DFT results

Task: estimate the r²SCAN result for the Hf-Fe-Ag compound HfFe₄Ag (space group No. 216).
Answer: magnetisation μ0M 1.25 T and spin polarization P at the Fermi energy 9 %

Task: estimate the r2SCAN+U result for CoK₂P₄O₁₂ (space group No. 9).
Answer: magnetisation μ0M 0.13 T

Task: estimate the r²SCAN result for the Ni-Zn-In compound Ni₁₂ZnIn₃ (space group No. 123).
Answer: magnetisation μ0M 0.25 T and spin polarization P at the Fermi energy -62 %

Task: estimate the r2SCAN+rVV10 result for cesium cadmium ruthenium bromide (CsCdRuBr₆) (space group No. 5).
Answer: magnetisation μ0M 0.036 T

Task: estimate the r²SCAN result for magnesium zirconium titanium carbide (Mg₂Zr₃TiC₂) (space group No. 156).
Answer: magnetisation μ0M 0.031 T and spin polarization P at the Fermi energy -18 %

Task: estimate the r2SCAN+U+rVV10 result for In2VCl5 (space group Imm2).
Answer: magnetisation μ0M 0.098 T

Task: estimate the r²SCAN result for silver tin fluoride (Ag₄SnF₁₀) (space group No. 87).
Answer: magnetisation μ0M 0.12 T and spin polarization P at the Fermi energy -100 %

Task: estimate the r2SCAN+U result for Na₄V₂P₃O₁₂ (space group No. 9).
Answer: magnetisation μ0M 0.24 T and spin polarization P at the Fermi energy 100 %

Q: What does r2SCAN+rVV10 give for Cs2EuCl5 (space group Pnma)?
A: The magnetisation μ0M is 0.26 T.

Q: What does r²SCAN give for potassium sodium protactinium sulfide (KNaPa₂S₅) (space group No. 140)?
A: The magnetisation μ0M is 0.11 T and the spin polarization P at the Fermi energy is 99 %.

Task: estimate the r²SCAN result for Ti6ZnC (space group R-3).
Answer: magnetisation μ0M 0.13 T and spin polarization P at the Fermi energy -14 %

Task: estimate the r2SCAN+U+rVV10 result for silver cobalt fluoride (AgCo₂F₁₂) (space group No. 2).
Answer: magnetisation μ0M 0.58 T